formula & space group & functional & remark & conduction-band effective mass [mₑ] \\
\hline
Si3GeC6 & Cm & r2SCAN & doubtful: two programs disagree under PBEsol & 0.46 \\
TaSbV$_2$O$_{10}$ & Amm2 & PBEsol & - & 1.99 \\